Simulation summary

crystal & space group & case & theory & remark & result \\
\hline
tetragonal RuZrBa$_{2}$O$_{6}$ & #123 & point defect Ca$_\text{Ba}$, 1 of 8 replaced & r2SCAN & doubtful: the result may have an error that comes from the set-up or the analysis & mean distance between the dopant and its 12 nearest neighbours 2.880 Å \\
alpha′-InAg$_{3}$ & #221 & point defect Pb$_\text{Ag}$, 1 of 24 replaced & r2SCAN & - & mean distance between the dopant and its 12 nearest neighbours 3.079 Å; change in cell volume per atom 2.599 % \\